GGA-PBEsol predicts that InAuO (Cmme) ((100)-plane biaxial strain: -1%) has a density of states within about 0.2 eV of the Fermi energy of 0.087 states/eV per atom, a total energy per atom referenced to zero strain of 1.083 meV/atom and an average of the two in-plane principal stresses (tension taken as positive) of -0.750 GPa. GGA-PBE predicts that FeCo2NiB4 (Pm) (-4.5% biaxial strain in the (100) plane, other dimensions held) has a density of states within about 0.2 eV of the Fermi energy of 0.259 states/eV per atom, a maximum local spin moment of 0.150 Bohr magnetons and an average of the two in-plane principal stresses (tension taken as positive) of -37.51 GPa. GGA-PBE gives TiMoN2 (P-6m2) ([0001] axis strained uniaxially by +0.5%) a density of states within about 0.2 eV of the Fermi energy of 0.471 states/eV per atom, a total energy per atom referenced to zero strain of 0.420 meV/atom and a uniaxial stress σ (positive in tension) of 2.960 GPa. DFT-LDA gives CoNi3Si4 (R3) ((0001) in-plane biaxial strain of +2%, no out-of-plane cell relaxation) a density of states within about 0.2 eV of the Fermi energy of 0.365 states/eV per atom. GGA-PBEsol gives Cu3Au-type PdCu3 a density of states within about 0.2 eV of the Fermi energy of 0.386 states/eV per atom and a Fermi-surface average of vF of 6.147 10⁵ m/s. GGA-PBE predicts that YbSnWO6 (P4mm) has a density of states within about 0.2 eV of the Fermi energy of 0.648 states/eV per atom. revPBE gives NbWC (P3m1) a density of states within about 0.2 eV of the Fermi energy of 0.357 states/eV per atom and a Fermi-surface average of vF of 6.345 10⁵ m/s. BLYP predicts that IrAu (Pm-3m) has a density of states within about 0.2 eV of the Fermi energy of 1.603 states/eV per atom and a Fermi-surface average of vF of 3.567 10⁵ m/s.